* AlTi2YC in P4/mmm: HSE06 (remark: doubtful: it includes the strain energy of another functional's geometry) E_mix (ref. Y3AlC and Ti3AlC, both Pm-3m) 174.5 meV per atom